Within r2SCAN, 7.6×10²⁰ cm⁻³ Mg-doped SiC (polytype 3C, F-43m, C-site dopant fraction 1.56%) (neutral dopant in a 3m configuration, repeated periodically, cell clamped at the dopant-free r2SCAN lattice, SO coupling ignored) (remark: not checked against measurements; another form is close in energy, and other methods may prefer it; one dopant per cell can't show mixed charge states) is found to have a number of free charge carriers in the host bands per impurity atom of 0.00. Within TASK on r²SCAN geometries, GaAs:Hf (F-43m, N_Hf = 6.9×10²⁰ cm⁻³, 3.12% of Ga sites) (periodic neutral impurities, r2SCAN lattice of the undoped host, spin-orbit coupling neglected) (remark: not checked against measurements; one dopant per cell can't show mixed charge states) is found to have a number of free charge carriers in the host bands per impurity atom of 0.00.